DFT results

TaGeP in P4/nmm; HSE06; density of states N(E) averaged over approximately EF ± 0.2 eV: 0.141 states/eV per atom; Hill shear modulus: 122.5 GPa; Hill Young's modulus EH: 299.2 GPa; C11: 325.1 GPa; C12: 103.1 GPa; C13: 79.73 GPa
La2AuAl7 in P-4m2; HSE06; density of states N(E) averaged over approximately EF ± 0.2 eV: 0.219 states/eV per atom
lutetium nickel silicide (LuNi2Si2) in I4/mmm, uniaxial strain ∥ [100]: +1%; HSE06; density of states N(E) averaged over approximately EF ± 0.2 eV: 0.394 states/eV per atom; strain energy: 0.806 meV atom⁻¹; uniaxial stress (+ tensile, − compressive): 1.913 GPa
lanthanum palladium phosphide (LaPdP) in P-6m2; r2SCAN; density of states N(E) averaged over approximately EF ± 0.2 eV: 0.274 states/eV per atom; average Fermi velocity: 3.261 10⁵ m/s; directionally averaged bare plasma frequency: 2.114 eV; intraband plasma energy for polarisation parallel to the basal plane: 2.276 eV; Drude plasma energy ħω_p along the c axis: 1.744 eV; direction-averaged resistivity scaling figure of merit (ρ0λ): 44.53 10⁻¹⁶ Ω m²